Calculated properties

Q: What does DFT-r2SCAN give for cubic InPtBa (space group P2₁3)?
A: The occupation n_5p per In atom is 2.3 and the centre of gravity of the occupied In 5p states with respect to the Fermi energy is -2.30 eV.

Q: What does r2SCAN+rVV10 give for monoclinic PtCuRbSe₃ (space group P2₁/m)?
A: The occupation n_4p per Rb atom is 6.0, the centre of gravity of the occupied Rb 4p states with respect to the Fermi energy is -12.19 eV, the occupation n_3d per Cu atom is 9.7, the centre of gravity of the occupied Cu 3d states with respect to the Fermi energy is -2.60 eV, the occupation n_5d per Pt atom is 8.4 and the centre of gravity of the occupied Pt 5d states with respect to the Fermi energy is -4.80 eV.

Task: estimate the DFT-r2SCAN result for Cr2AlB2 (space group P4/mbm).
Answer: magnitude of the Al quadrupole coupling constant 0.743 MHz, highest NQR transition frequency for Al 0.223 MHz, principal EFG component Vzz at the B site -0.28 ×10²¹ V/m², (Vxx − Vyy)/Vzz at the B site 0.52, magnitude of the B quadrupole coupling constant 0.272 MHz and highest NQR transition frequency for B 0.142 MHz

Q: What does r2SCAN+rVV10 give for orthorhombic PaPbCsS₄ (space group Imma)?
A: The mean atomic volume is 31.6 Å³/atom.

Task: estimate the DFT-r2SCAN result for cubic MgSr₄Sb₃O₁₂ (space group Im-3m).
Answer: computed energy gap 0.00 eV

Q: What does DFT-HSE06 give for trigonal PrCaKCl₆ (space group P-31c) (remark: 4f levels left out)?
A: The computed energy gap is 6.36 eV.

Task: estimate the r2SCAN+U result for triclinic Np₃CsO₉ (space group P-1).
Answer: distance to the convex hull 0.0 meV/atom and ρ 7.09 g/cm³

Task: estimate the DFT-HSE06 result for orthorhombic potassium ferrate (space group Pnma).
Answer: max. abs. magnetic moment per Fe atom (within atomic spheres) 1.46 μB